Calculations on RbYS2 (R-3m) (+3.6% shear strain between [11-20] and [0001]) with PET-OMAD-S (machine-learned potential) yield a strain energy of 2.945 meV/atom and a shearing stress of 1.015 GPa.
Calculations on 2H-silver aluminate (+2.25% shear strain between [0001] and [11-20]) with DFT-PBEsol yield a strain energy of 0.330 meV/atom and a shearing stress of 0.455 GPa.